Formula; Symmetry; System; Functional; net atomic charge of In from Bader analysis, lowest-energy state [e]; m_In, lowest-energy state [μB]; Relaxation volume Ω_rel of the lowest-energy state [Å3]; Shortest In-V distance in the lowest-energy state [angstrom]
V2N; P-31m, no. 162; interstitial In (In_i) diffusion; r²SCAN; -0.78; 0; 24.0; 2.37